Calculated properties

Crystal & Symmetry & System & Method & Remark & Isotropic ²⁹Si hyperfine coupling a [MHz] & Axial ²⁹Si hyperfine coupling b (A∥ = a + 2b) [MHz] \\
\hline
c-silicon & - & Nb in an interstitial position, charge +1, spin 1, about C3v symmetry, nucleus: Si with 4 Si at 2.33 to 2.46 Å and 1 Nb at 2.44 Å, 2.44 Å from the atom with the most spin & r2SCAN on HSE06 geometries & sensitive to the k-mesh; rough, as it's sensitive to the k-mesh; the isotropic part lacks core polarization & 12.0 & 0.10 \\
4H-silicon carbide & No. 186 & P substitutional on Si next to a Si vacancy, 4H polytype, charge 0, spin 3/2, on the hexagonal site of Si and the quasi-cubic site of Si, about Cs symmetry, nucleus: Si with 4 C at 1.84 to 1.91 Å, 1.84 Å from the atom with the most spin, mean of 2 alike & HSE & the isotropic part lacks core polarization & 10.2 & -0.25 \\
alpha-quartz SiO2 & P3221 & S on O's site, charge +1, spin 1/2, about C1 symmetry, nucleus: Si with 3 O at 1.58 to 1.59 Å and 1 S at 2.17 Å, 2.17 Å from the atom with the most spin, mean of 2 alike & DD-PBE0 on HSE06 geometries & the isotropic part lacks core polarization & 21.2 & 0.56 \\
disilicon dinitride oxide (Si$_2$N$_2$O) & No. 36 & N vacancy, charge 0, spin 1/2, about C1 symmetry, nucleus: Si with 1 O at 1.62 Å and 3 N at 1.72 to 1.73 Å, 3.04 Å from the atom with the most spin & r2SCAN on HSE06 geometries & a lower, rearranged state exists; the state is in doubt; the isotropic part lacks core polarization & -28.2 & -1.85 \\